Computed values

Calculations on an O vacancy (charge +1; the missing O was bonded to 2 Ga and 1 Zn; nearest metals Ga at 1.8 Å, Ga at 1.8 Å, Zn at 2.1 Å, Zn at 2.9 Å and Zn at 3.6 Å) in amorphous InGaZnO4 of low density (5.24 g/cm³) with DFT-r2SCAN (remark: not checked against measurements; a learned potential made the glass; the structure isn't a minimum in HSE06; this form is never the stable one in HSE06) yield an rms width of the whole ESR spectrum from In, Ga and H hyperfine coupling of 100.2 mT, a root-mean-square width of the entire electron spin resonance spectrum arising from indium, gallium and hydrogen hyperfine interactions (neglecting the nucleus that broadens it most) of 11.1 mT and a normalized participation ratio of the spin density (~170-atom cell) of 0.032.